Computed values

Ga0.125Al0.875Sb/InSb0.5P0.5 heterostructure on Ga0.125Al0.875Sb(001) | HSE06 + spin-orbit coupling | CBO (InSb0.5P0.5 relative to Ga0.125Al0.875Sb) -0.937 eV | VBO (Ga0.125Al0.875Sb relative to InSb0.5P0.5) -0.051 eV | calculated bandgap of Ga0.125Al0.875Sb 1.470 eV | calculated bandgap of InSb0.5P0.5 0.482 eV